Simulation summary

a vacancy of Mo in free-standing monolayer MoSSe (Janus 2H) was studied in r2SCAN+rVV10 + spin-orbit coupling (remark: such values missed their lab check), where its ε(1-/2-) − Ev equals 1.79 eV, its Ec − ε(1-/2-) equals -0.20 eV and its ε(-1/-2) vs. vacuum equals -4.02 eV.
a single F-for-O substitution in an amorphous oxide with cation composition In:Ga:Zn = 1:2:1 (site: O, original coordination: 2 Ga (1.84, 1.87 Å) + 1 Zn (2.33 Å), Fermi level: CBM, reference states: ½F2 and ½O2) was studied in HSE06 (relaxed in HSE06) (remark: a learned potential made the glass; not checked against measurements; one site in one model), where its energy of formation for charge state +1 equals -1.11 eV.
Within HSE06 ΔSCF on r2SCAN+rVV10 geometries, an N atom (bonded to H and 2 C, and to Zn of the surface; donating an H bond to O) of intact adsorbed HNMe2 on clean amorphous InGaZnO4 surface (adsorption density 0.86 nm⁻²) (remark: not checked against measurements; one small patch, and a learned potential made the glass) is found to have a core-level N 1s binding-energy shift (relative to N bonded to H and 2 C in gaseous HNMe2) of 1.35 eV.
Within B2GP-PLYP-D3(BJ)//ωB97X-D3(BJ), the reaction CrF3(g) + e⁻ → CrF2⁺(g) + F(g) + 2e⁻ (remark: not checked against measurements) is found to have a 0 K thermochemical threshold energy of 14.35 eV.